Computed values

wurtzite indium(III) phosphide in P63mc, neutral P self-interstitial (P_{i}), 36-atom cell | TASK | cell spin magnetic moment: 1 Bohr magnetons | largest local spin magnetic moment μ_spin: 0.160 Bohr magnetons
SnSi3O8 in Cmmm, neutral Si vacancy (site 1 of 2), 24-atom cell | LDA (remark: doubtful: the moment doesn't fit the electron count, so bands are partly filled on this k-mesh) | cell spin magnetic moment: 3.673 Bohr magnetons | largest local spin magnetic moment μ_spin: 0.537 Bohr magnetons
MgN2Ti in Pnma, substitutional C impurity at the N site (CN) (next to 2 Mg and 3 Ti), 1 in 16 | PBE (remark: doubtful) | cell spin magnetic moment: 0.184 Bohr magnetons | largest local spin magnetic moment μ_spin: 0.040 Bohr magnetons
GeMg4O8Si in P3m1, neutral vacant Mg site (VMg) (site 2 of 2), 28-atom cell | revPBE | cell spin magnetic moment: 2 Bohr magnetons | largest local spin magnetic moment μ_spin: 0.279 Bohr magnetons
Al3AsGaP3 in Pmm2, neutral vacant Al site (VAl) (site 3 of 3), 32-atom cell | PBEsol+D3(BJ) (remark: doubtful: the cell, or its vacuum, may be too small for this result) | cell spin magnetic moment: 0.951 Bohr magnetons | largest local spin magnetic moment μ_spin: 0.123 Bohr magnetons
HfMgO8Ta2 in P2, neutral H interstitial (H_{i}), 24-atom cell | PBEsol (remark: doubtful) | cell spin magnetic moment: 0.000 Bohr magnetons | largest local spin magnetic moment μ_spin: 0.000 Bohr magnetons
TiNbCo4 in F-43m, V substituting for Nb, 1 in 4 | PBEsol (remark: doubtful) | cell spin magnetic moment: 4.542 Bohr magnetons | largest local spin magnetic moment μ_spin: 0.305 Bohr magnetons
magnesium orthosilicate in P-3m1, substitutional Na impurity at the Mg site (NaMg) (site 1 of 2), 12.5% Na | r2SCAN | cell spin magnetic moment: 1 Bohr magnetons | largest local spin magnetic moment μ_spin: 0.133 Bohr magnetons
rhombohedral BiFeO3 in R3c, Ge substituting for Fe, 1 in 6 | PW91 (remark: doubtful: the moment doesn't fit the electron count, so bands are partly filled on this k-mesh) | cell spin magnetic moment: 4.224 Bohr magnetons | largest local spin magnetic moment μ_spin: 3.814 Bohr magnetons
t-zirconium dioxide, substitutional P impurity at the O site (PO), 1 in 16 | r2SCAN | cell spin magnetic moment: 1 Bohr magnetons | largest local spin magnetic moment μ_spin: 0.288 Bohr magnetons
Cd3S4Zn in P3m1, substitutional Sb impurity at the Zn site (SbZn), under -2.4% of biaxial strain in the (0001) plane (on the ordered crystal's own axes), 1 in 4 | PBE (remark: doubtful: the moment doesn't fit the electron count, so bands are partly filled on this k-mesh) | cell spin magnetic moment: 0.667 Bohr magnetons | largest local spin magnetic moment μ_spin: 0.471 Bohr magnetons
Zn4Si3GeN8 in P1, neutral Si vacancy (site 2 of 3), 32-atom cell | mBJ | cell spin magnetic moment: 4 Bohr magnetons | largest local spin magnetic moment μ_spin: 0.595 Bohr magnetons
HfZrSe4 in P-3m1, neutral Se vacancy (next to 3 Hf), 24-atom cell | PBE (remark: doubtful: the moment doesn't fit the electron count, so bands are partly filled on this k-mesh) | cell spin magnetic moment: 1.168 Bohr magnetons | largest local spin magnetic moment μ_spin: 0.395 Bohr magnetons
zinc-blende ZnSe in F-43m, neutral H interstitial, 32-atom cell | PBEsol | cell spin magnetic moment: 0.926 Bohr magnetons | largest local spin magnetic moment μ_spin: 0.156 Bohr magnetons
gallium(III) phosphide, neutral H interstitial (H_{i}), 32-atom cell | PBEsol (remark: doubtful: the moment doesn't fit the electron count, so bands are partly filled on this k-mesh) | cell spin magnetic moment: 0.850 Bohr magnetons | largest local spin magnetic moment μ_spin: 0.033 Bohr magnetons
KLaO6Ti2 in P4/mmm, neutral vacant K site (VK), 40-atom cell | LDA (remark: doubtful) | cell spin magnetic moment: 0.199 Bohr magnetons | largest local spin magnetic moment μ_spin: 0.017 Bohr magnetons
GeN4Si2 in Imma, neutral vacant Ge site (VGe), 56-atom cell | PBE | cell spin magnetic moment: 3.952 Bohr magnetons | largest local spin magnetic moment μ_spin: 0.391 Bohr magnetons
AlGa2N3 in Imm2, neutral N vacancy (next to 1 Al and 3 Ga), 30-atom cell | PBEsol | cell spin magnetic moment: 1 Bohr magnetons | largest local spin magnetic moment μ_spin: 0.054 Bohr magnetons
HfS4Sn in P3m1, substitutional P impurity at the S site (PS) (site 3 of 4), 25% P | LDA (VWN) (remark: doubtful) | cell spin magnetic moment: 0.000 Bohr magnetons | largest local spin magnetic moment μ_spin: 0.000 Bohr magnetons
Li3BN2 in I41/amd, neutral Li vacancy (8-fold site), 24-atom cell | PBE0 (remark: doubtful) | cell spin magnetic moment: 0.500 Bohr magnetons | largest local spin magnetic moment μ_spin: 0.114 Bohr magnetons
antifluorite sodium telluride, neutral vacant Na site (VNa), 24-atom cell | PBE | cell spin magnetic moment: 0.999 Bohr magnetons | largest local spin magnetic moment μ_spin: 0.105 Bohr magnetons
MoSeTe in Pmma, In substituting for Mo (next to 2 Se and 4 Te), 1 in 8 | LDA (remark: doubtful) | cell spin magnetic moment: 0.333 Bohr magnetons | largest local spin magnetic moment μ_spin: 0.100 Bohr magnetons
willemite-II Si3N4 in I-43d, C substituting for N, 1 in 16 | PBE | cell spin magnetic moment: 1 Bohr magnetons
BeSe2Zn in I-42d, substitutional Au impurity at the Zn site (AuZn), 1 in 8 | r²SCAN+rVV10 (remark: doubtful) | cell spin magnetic moment: 0.333 Bohr magnetons | largest local spin magnetic moment μ_spin: 0.078 Bohr magnetons